Task: estimate the CCSD(T)//ωB97X-D3(BJ) result for the gas-phase dissociative ionization e⁻ + MoOCl(NEtMe) → MoCl(NEtMe) + O⁺ + 2 e⁻ (remark: not checked against measurements; some of this molecule's thresholds have a large triples correction; a ground state's spin is unsure).
Answer: thermochemical threshold energy at 0 K 20.14 eV

Task: estimate the B2GP-PLYP-D3(BJ)//ωB97X-D3(BJ) result for the gas-phase dissociative ionization e⁻ + WF5(SMe) → WF5 + SMe⁺ (rearranged) + 2 e⁻ (remark: not checked against measurements).
Answer: thermochemical threshold energy at 0 K 10.39 eV

Task: estimate the r2SCAN-D4//ωB97X-D3(BJ) result for the gas-phase dissociative electron attachment e⁻ + CoEt(CO)4 → Co(CO)4 + C2H5⁻ (remark: not checked against measurements; the double hybrid and the other functionals disagree).
Answer: thermochemical threshold energy at 0 K 1.99 eV

Task: estimate the B2GP-PLYP-D3(BJ)//ωB97X-D3(BJ) result for the gas-phase dissociative ionization e⁻ + ScEt2(NH2) → ScEt2 + NH2⁺ + 2 e⁻ (remark: not checked against measurements).
Answer: thermochemical threshold energy at 0 K 15.56 eV

Task: estimate the PBE0-D3(BJ)//ωB97X-D3(BJ) result for the gas-phase ion-pair formation e⁻ + SiF(NMe2) → SiF⁻ + NMe2⁺ (rearranged) + e⁻ (remark: not checked against measurements).
Answer: thermochemical threshold energy at 0 K 8.97 eV

Task: estimate the r2SCAN-D4//ωB97X-D3(BJ) result for the gas-phase dissociative ionization e⁻ + MnCp(C2Me2)(CO) → Mn(C2Me2)(CO)⁺ + Cp + 2 e⁻ (C2Me2: 2-butyne) (remark: not checked against measurements; a ground state's spin is unsure).
Answer: thermochemical threshold energy at 0 K 9.43 eV

Q: What does r2SCAN-D4//ωB97X-D3(BJ) give for the gas-phase dissociative ionization e⁻ + Se(OH)(OtBu) → Se(OtBu)⁺ + OH + 2 e⁻ (remark: not checked against measurements)?
A: The thermochemical threshold energy at 0 K is 10.83 eV.

Task: estimate the ωB97M-V//ωB97X-D3(BJ) result for the electron-impact appearance of Ru(CO)4⁺ from gaseous Ru(CO)4(py), with neutral py and 2 e⁻ as co-products (py: pyridine) (remark: not checked against measurements; far from the other functionals).
Answer: thermochemical threshold energy at 0 K 8.17 eV

Q: What does B2GP-PLYP-D3(BJ)//ωB97X-D3(BJ) give for the gas-phase dissociative ionization e⁻ + CoCp(CO)(NCMe) → CoCp(NCMe)⁺ (rearranged) + CO + 2 e⁻ (NCMe: acetonitrile) (remark: not checked against measurements; a ground state's spin is unsure)?
A: The thermochemical threshold energy at 0 K is 7.96 eV.

Task: estimate the B2GP-PLYP-D3(BJ)//ωB97X-D3(BJ) result for the gas-phase dissociative electron attachment e⁻ + Cr(CO)5(CNMe) → Cr(CO)4(CNMe)⁻ + CO (CNMe: methyl isocyanide) (remark: not checked against measurements; the double hybrid and the other functionals disagree; spin-contaminated).
Answer: thermochemical threshold energy at 0 K 1.02 eV

Task: estimate the ωB97M-V//ωB97X-D3(BJ) result for the gas-phase dissociative electron attachment e⁻ + Mo(PMe3)2 → Mo(PMe3)⁻ (as loosely held pieces) + PMe3 (remark: not checked against measurements).
Answer: thermochemical threshold energy at 0 K 0.65 eV

Task: estimate the CCSD(T)//ωB97X-D3(BJ) result for the gas-phase dissociative electron attachment e⁻ + InMe3(NHMe2) → InMe2(NHMe2)⁻ (as loosely held pieces) + CH3 (remark: not checked against measurements).
Answer: thermochemical threshold energy at 0 K 1.98 eV

Task: estimate the CCSD(T)//ωB97X-D3(BJ) result for the gas-phase dissociative ionization e⁻ + TaF5(OH2) → TaF5 + H2O⁺ + 2 e⁻ (remark: not checked against measurements).
Answer: thermochemical threshold energy at 0 K 13.45 eV

Q: What does CCSD(T)//ωB97X-D3(BJ) give for the gas-phase dissociative electron attachment e⁻ + Si(NH2)(OMe)3 → Si(OMe)3⁻ + NH2 (remark: not checked against measurements)?
A: The thermochemical threshold energy at 0 K is 3.53 eV.

Task: estimate the PBE0-D3(BJ)//ωB97X-D3(BJ) result for the gas-phase dissociative ionization e⁻ + SnCl3(hfac) → SnCl3⁺ + hfac + 2 e⁻ (hfac: hexafluoroacetylacetonato) (remark: not checked against measurements).
Answer: thermochemical threshold energy at 0 K 11.61 eV

Task: estimate the B2GP-PLYP-D3(BJ)//ωB97X-D3(BJ) result for the gas-phase dissociative ionization e⁻ + NbCl5(NHMe2) → NbCl4(NHMe2) + Cl⁺ + 2 e⁻ (remark: not checked against measurements).
Answer: thermochemical threshold energy at 0 K 15.91 eV

Q: What does B2GP-PLYP-D3(BJ)//ωB97X-D3(BJ) give for the gas-phase dissociative electron attachment e⁻ + SbMe2Ph → SbMePh⁻ + CH3 (remark: not checked against measurements)?
A: The thermochemical threshold energy at 0 K is 1.20 eV.

Task: estimate the B2GP-PLYP-D3(BJ)//ωB97X-D3(BJ) result for the gas-phase dissociative electron attachment e⁻ + BH(tBu)2 → B(tBu)2⁻ + H (remark: not checked against measurements; a ground state's spin is unsure).
Answer: thermochemical threshold energy at 0 K 4.34 eV

Task: estimate the r2SCAN-D4//ωB97X-D3(BJ) result for dissociative ionization of gaseous Fe(CO)3(PF3) to Fe(CO)2(PF3)⁺ + CO + 2e⁻ by electron impact (remark: not checked against measurements; a ground state's spin is unsure).
Answer: thermochemical threshold energy at 0 K 9.51 eV

Task: estimate the PBE0-D3(BJ)//ωB97X-D3(BJ) result for the gas-phase dissociative electron attachment e⁻ + PdCl2(cod) → PdCl(cod)⁻ (rearranged) + Cl (cod: 1,5-cyclooctadiene) (remark: not checked against measurements).
Answer: thermochemical threshold energy at 0 K 1.09 eV

Q: What does PBE0-D3(BJ)//ωB97X-D3(BJ) give for the gas-phase ion-pair formation e⁻ + Fe(C2Me2)(CO)4 → Fe(CO)4⁻ + MeC≡CMe⁺ + e⁻ (C2Me2: 2-butyne) (remark: not checked against measurements; the double hybrid and the other functionals disagree)?
A: The thermochemical threshold energy at 0 K is 7.97 eV.

Q: What does PBE0-D3(BJ)//ωB97X-D3(BJ) give for the gas-phase ion-pair formation e⁻ + VCp(OH) → VCp⁺ + OH⁻ + e⁻ (remark: not checked against measurements)?
A: The thermochemical threshold energy at 0 K is 9.35 eV.

Task: estimate the ωB97M-V//ωB97X-D3(BJ) result for the gas-phase dissociative electron attachment e⁻ + Sc(NMe2)2(OH) → Sc(NMe2)2 + OH⁻ (remark: not checked against measurements).
Answer: thermochemical threshold energy at 0 K 3.89 eV

Task: estimate the CCSD(T)//ωB97X-D3(BJ) result for the gas-phase dissociative electron attachment e⁻ + AcOtBu → (CH3)3COC(O)CH2⁻ + H (parent molecule: tert-butyl acetate) (remark: not checked against measurements).
Answer: thermochemical threshold energy at 0 K 2.50 eV